Crystal  Space group  System  Method  Remark  Result  observed
tetragonal CsAgBr2(0 0 1) slab  P4/nmm  10.1 Å film  HSE06  -  computed lowest direct bandgap 3.710 eV  -
cubic KAt (potassium astatide)  Fm-3m  -  DD-RSH-CAM  -  computed largest eigenvalue gap in the neighborhood of the Fermi level 5.316 eV; computed HOMO-LUMO energy gap ΔEHL 5.316 eV  -
NaCd7O8  P4/mmm  far pair  HSE06  doubtful: it includes the strain energy of another functional's geometry  pair binding energy (negative = bound) 0.210 eV  -
orthorhombic VMo2TaS8  Imm2  neutral v_S center (site 3 of 4), 24-atom cell  r²SCAN+D3(BJ)  -  average outward breathing displacement of the defect's nearest neighbours -0.016 Å; greatest distance moved by any host atom 0.051 Å  -
wurtz-stannite Cu2FeSiS4  -  B_Si center, 1 in 4  PET-OMat-S (machine-learned potential)  -  energy of substitution 0.7 eV  -
monoclinic Cu3Zn  C2/m  neutral V_Zn center, 32-atom cell  HSEsol  -  density of states N(E) averaged over approximately EF ± 0.4 eV 0.211 states/eV per atom  -
rhombohedral Li2CaAg2P2(10-11) slab  R-3m  10.9 Å film  LDA  -  valence band maximum below the vacuum level 3.9 eV  -
zinc-blende beryllium selenide  F-43m  Bi_Se center, 1 in 27  HSE06  -  computed largest eigenvalue gap in the neighborhood of the Fermi level 2.129 eV; computed HOMO-LUMO energy gap ΔEHL 0.000 eV; net μ_spin per cell 1 μ_B; maximum atom-resolved spin moment 0.185 μ_B  undoped BeSe (F-43m): band gap 4.2 eV